Computed values

[r²SCAN ΔSCF on r²SCAN+rVV10 geometries] pristine bixbyite-type In₂O₃(111), O atom (bonded to H and C, and to In of the surface; donating an H bond to O) of intact adsorbed acetylacetone (enol), coverage 0.56 per nm² (remark: not checked against measurements; at best metastable, as a reacted form is lower): core-level O 1s binding-energy shift (relative to O bonded to H and C in gaseous Hacac) = -1.33 eV, initial-state part of the O 1s shift (relative to O bonded to H and C in gaseous Hacac) = 0.20 eV, final-state (screening) part of the O 1s shift (relative to O bonded to H and C in gaseous Hacac) = -1.53 eV